Crystal & Space group & Method & N(E) within ~0.4 eV of E$_F$ [states/eV per atom] \\
\hline
K$_3$HfZr$_2$Te$_6$ & Cm & r2SCAN+SOC & 0.523 \\
Ta$_2$Nb$_2$Pt & Cm & DFT (LDA) & 0.831 \\